Computed values

crystal  space group  case  method  remark  binding energy E_b (positive values indicate an attractive interaction) [eV]
NiSi  Pnma, orthorhombic  off-center C_Ni paired with off-center O_Ni, MnP-type, 96 sites, relaxed pair distance 2.59 Å, unrelaxed site spacing 3.85 Å, sharing 2 host nearest neighbours, C neighbours 4 Si + 1 Ni, O neighbours 3 Si  r²SCAN  not checked against measurements; may include binding to the vacancies beside the guests; the interaction reaches far, so further shells and periodic images may matter  0.207